Compound & Symmetry & Functional & Result \\
\hline
monoclinic Bi$_{2}$CrFeO$_{6}$ & Pc, monoclinic & r2SCAN+U & density ρ 8.53 g/cc \\
CaGe & Pnma & r²SCAN & density ρ 3.80 g/cc; E$_{compound}$ − E$_{competing}$ phases 16 meV per atom; E$_{coh}$ 3.72 eV atom⁻¹; density of states at the Fermi level 0.31 per eV per atom \\
tetragonal AlIr$_{3}$Si$_{3}$ & P4$_{1}$2$_{1}$2, tetragonal & r²SCAN & density ρ 10.85 g/cc; E$_{compound}$ − E$_{competing}$ phases 88 meV per atom; E$_{coh}$ 6.26 eV atom⁻¹ \\
cubic CaInPd$_{2}$ & Fm$\bar{3}$m, cubic & r²SCAN & density ρ 8.03 g/cc; E$_{compound}$ − E$_{competing}$ phases 46 meV per atom; E$_{coh}$ 3.86 eV atom⁻¹; density of states at the Fermi level 0.46 per eV per atom \\
Rh6VO4(PO4)5 & C2 & r²SCAN & density ρ 4.49 g/cc; E$_{compound}$ − E$_{competing}$ phases 11 meV per atom; E$_{coh}$ 5.13 eV atom⁻¹ \\
Y2MgZrS6 & P21/c & r2SCAN+rVV10 & density ρ 3.84 g/cc; E$_{compound}$ − E$_{competing}$ phases 26 meV per atom; E$_{coh}$ 5.58 eV atom⁻¹ \\
tetragonal Fe$_{2}$Pd & I4/mmm, tetragonal & r²SCAN & density ρ 9.15 g/cc; E$_{compound}$ − E$_{competing}$ phases 37 meV per atom; E$_{coh}$ 4.52 eV atom⁻¹; density of states at the Fermi level 0.82 per eV per atom \\
monoclinic MgNi$_{2}$O$_{4}$ & P2/m, monoclinic & r2SCAN+U & density ρ 4.89 g/cc; E$_{compound}$ − E$_{competing}$ phases 15 meV per atom \\
trigonal C$_{3}$Cl$_{2}$Zr$_{4}$ & P$\bar{3}$m1, trigonal & r²SCAN & density ρ 5.33 g/cc; E$_{compound}$ − E$_{competing}$ phases 11 meV per atom; E$_{coh}$ 6.75 eV atom⁻¹; density of states at the Fermi level 0.16 per eV per atom \\
monoclinic C$_{2}$MoNTi$_{2}$ & P2$_{1}$/m, monoclinic & r²SCAN & density ρ 6.37 g/cc; E$_{coh}$ 6.84 eV atom⁻¹; density of states at the Fermi level 0.284 per eV per atom \\
Ga4OSe5 & P3m1 & r²SCAN & density ρ 4.82 g/cc; E$_{compound}$ − E$_{competing}$ phases 94 meV per atom; E$_{coh}$ 3.52 eV atom⁻¹ \\
tetragonal Al$_{2}$Ga$_{2}$Ge$_{3}$Os$_{4}$ & P$\bar{4}$c2, tetragonal & r²SCAN & density ρ 11.98 g/cc; E$_{compound}$ − E$_{competing}$ phases 38 meV per atom; E$_{coh}$ 5.41 eV atom⁻¹ \\